Computed values

Formula & Space group & Theory & Formation energy per atom [eV per atom] \\
\hline
Ni2ZnGe & Fm-3m & MACE-MPA-0 (machine-learned potential) & -0.2 \\